First-principles data

ZrTi2O2 (Cmmm) by DFT (r2SCAN) => shear modulus 121 GPa, Young's modulus 301 GPa
Ni2CoO3 (#194) by r2SCAN+U => shear modulus 90 GPa, Young's modulus 237 GPa
K2NiF4-type Sr2MnO4 by r2SCAN+U => shear modulus 85 GPa, Young's modulus 212 GPa
AgZn2InSe4 (P3m1) by r2SCAN+rVV10 => shear modulus 20 GPa, Young's modulus 53 GPa